First-principles data

crystal, symmetry, theory, remark, enthalpy of mixing ΔH_mix from the Pca21 end members ZnGaPO and ZnAlPO [meV atom⁻¹]
Zn₂AlGaP₂O₂, Pc, WC, doubtful: it includes the strain energy of another functional's geometry, -0.412